Calculated properties

At the PBE level, Mg5Zn3S6SeTe in Cm (remark: doubtful: it includes the strain energy of another functional's geometry) shows an energy of mixing from Zn8S6SeTe and Mg8S6SeTe in the Cm structure of 7.487 meV/atom.